DFT results

β-Ga2O3, substitutional Mg on the Ga site paired with substitutional Mg on the Ga site, charge +1, spin 3/2, on the Ga site with 6 O at a mean 2.00 Å and the Ga site with 6 O at a mean 2.00 Å, about C1 symmetry, nucleus: Mg with 6 O at 1.97 to 2.15 Å, part of the defect, 2.15 Å from the atom with the most spin / DD-PBE0 on HSE06 geometries (remark: the isotropic part lacks core polarization) / isotropic ²⁵Mg hyperfine coupling a 1.27 MHz / axial ²⁵Mg hyperfine coupling b (A∥ = a + 2b) 0.08 MHz